{"formula": "ordered PbTe0.5S0.5", "sg": "R-3m", "case": "+3% biaxial strain in the (0001) plane", "xc": "PBEsol", "lowest optical phonon at the zone centre (negative if imaginary) [cm⁻¹]": 22.00}
{"formula": "TaWC2", "sg": "R-3m", "case": "+2.4% uniaxial strain along [1-100]", "xc": "PBE", "lattice constant a [Å]": 3.188, "lattice constant c [Å]": 15.19, "density [g/cm³]": 14.71, "mean distance to the nearest neighbour [Å]": 2.211, "shortest distance from Ta to its first shell of neighbours [Å]": 2.225, "longest distance from Ta to its first shell of neighbours [Å]": 2.247}